Calculated properties

[HSE06 ΔSCF on r²SCAN geometries] low-density amorphous InGaZnO4 (4.75 g/cm³), O atom (of a hydroxyl; neighbours In at 2.22 Å (which has 5 O), In at 2.27 Å (5 O), In at 2.33 Å (5 O); H at 0.980 Å; 0.98 Å from the defect) at an O vacancy holding two H (charge +2; as one H on metal and a hydroxyl; the missing O was bonded to 2 In, 1 Ga and 1 Zn; nearest metals Ga at 1.9 Å, In at 2.2 Å, In at 2.6 Å, Zn at 2.6 Å and Zn at 3.5 Å) (remark: a learned potential made the glass; without the cell's charged background, about 0.2 eV higher per unit of positive charge): core-level O 1s binding-energy shift (relative to its element's mean in the defect-free film) = 1.95 eV
[HSE06 ΔSCF on r²SCAN geometries] non-crystalline In–Ga–Zn oxide with [In]:[Ga]:[Zn] = 1:3:2, O atom (neighbours Ga at 1.82 Å (which has 4 O), Zn at 1.94 Å (4 O), Ga at 1.97 Å (4 O); 2.6 Å from the defect) at interstitial H (charge -1; as H on metal; nearest metals Ga at 1.6 Å, Zn at 1.8 Å, Ga at 3.0 Å, Ga at 3.3 Å and Zn at 3.4 Å) (remark: not checked against measurements; a learned potential made the glass; usually not the lowest form at this charge; without the cell's charged background, about 0.2 eV higher per unit of positive charge): core-level O 1s binding-energy shift (relative to its element's mean in the defect-free film) = -0.18 eV